formula  symmetry  case  functional  remark  result
tetragonal Zn₂CuMgSe₄  I-42m, #121  -  BEEF-vdW  -  volume 24 Å³ per atom
CrPt2Ni2  C2/m  on the lattice of WPt2Ni2  DFT (r2SCAN)  without LO-TO splitting  top optical phonon 238 cm⁻¹
Cd2Pb3S3Se2  Imm2  -  DFT (PBEsol)  -  mean electron mass 0.70 electron masses
orthorhombic Sn₅Ag  Cmmm, #65  -  PET-OMat-S (machine-learned potential)  -  energy of formation 0.0 eV per atom